DFT results

* MgCd2Zn3S6 [P3m1]: PBEsol Debye temperature from elastic constants 286.9 K
* TlK2InCl4 [P2/m]: LDA Debye temperature from elastic constants 172.3 K
* AgZnSH [R-3m]: PBEsol Debye temperature from elastic constants 166.5 K
* Mg5S3SeTe [Imm2]: HSE06 Debye temperature from elastic constants 290.4 K
* SrYNO [P4/mmm]: PBEsol Debye temperature from elastic constants 532.9 K
* Al2C3N6 [R-3c]: PBEsol Debye temperature from elastic constants 710.8 K
* VRh2Ni [P4/mmm]: PBEsol Debye temperature from elastic constants 516.2 K
* AlAsTe2 [R3m]: PBEsol Debye temperature from elastic constants 215.1 K
* ordered CdS0.6Te0.4 [C2]: Stillinger-Weber (force field) Debye temperature from elastic constants 254.0 K
* La2H2Te2SeS [Pm]: MACE-MPA-0 (machine-learned potential) Debye temperature from elastic constants 179.6 K
* SrHfP2O8 [P-3]: PBEsol Debye temperature from elastic constants 408.1 K
* GaB3P2Sb2 [Cmm2]: PBEsol Debye temperature from elastic constants 488.1 K